Calculations on SrGaIrO6 (space group P312) with DFT (r2SCAN) yield a minimum Ir–O interatomic distance of 1.90 Å, a minimum Ga–O interatomic distance of 1.97 Å and a minimum Sr–O interatomic distance of 2.53 Å.
With r²SCAN+rVV10, we obtain for monoclinic PbB2Br8 (space group C2/c) a minimum B–Br interatomic distance of 1.95 Å and a minimum Pb–Br interatomic distance of 3.07 Å.
Calculations on rhombohedral AlFr2Te3O12 (space group R-3m) with DFT (r2SCAN) yield a minimum Te–O interatomic distance of 1.87 Å, a minimum Al–O interatomic distance of 1.90 Å and a minimum Fr–O interatomic distance of 3.10 Å.
Calculations on tetragonal strontium copper arsenide (SrCu4As2) (space group P42/mnm) with DFT (r2SCAN) yield a minimum Cu–As interatomic distance of 2.51 Å and a minimum Sr–As interatomic distance of 3.02 Å.
With DFT (r2SCAN), we obtain for ScRhIrSi2 (space group I-4m2) a Si–Si nearest-neighbor distance of 2.33 Å, a minimum Ir–Si interatomic distance of 2.36 Å, a minimum Rh–Si interatomic distance of 2.36 Å and a minimum Sc–Si interatomic distance of 3.05 Å.
With DFT (r2SCAN), we obtain for tetragonal calcium lanthanum copper oxide (CaLa2Cu2O7) (space group I4/mmm) a minimum Cu–O interatomic distance of 1.89 Å, a minimum La–O interatomic distance of 2.42 Å and a minimum Ca–O interatomic distance of 2.70 Å.
Calculations on orthorhombic tantalum palladium selenide (Ta2Pd3Se8) (space group Pbam) with DFT (r2SCAN) yield a minimum Pd–Se interatomic distance of 2.45 Å and a minimum Ta–Se interatomic distance of 2.55 Å.
Calculations on tetragonal Ca-Pt-Ga compound Ca2PtGa7 (space group P-4m2) with DFT (r2SCAN) yield a Ga–Ga nearest-neighbor distance of 2.48 Å, a minimum Pt–Ga interatomic distance of 2.55 Å and a minimum Ca–Ga interatomic distance of 3.19 Å.